Task: estimate the PBEsol result for the [1̄21̄0]-oriented step edge on the (101̄0) face of cobalt (space group P6₃/mmc, #194) (vicinal surface: (303̄1), unreconstructed, step height: one layer, terrace width: 11.9 Å, terrace termination: short d12, edge termination: lowest PBEsol energy, min. CN: 8 (Co), reported site: Co with CN 9, r_cut = 2.92 Å).
Answer: atomic shift from the bulk-truncated position perpendicular to the vicinal plane (positive toward the vacuum) 0.01 Å, mean bond-length relaxation (d − d_bulk)/d_bulk -0.3 %, occupied d-band center relative to the Fermi level -2.06 eV and atomic magnetic moment 1.73 Bohr magnetons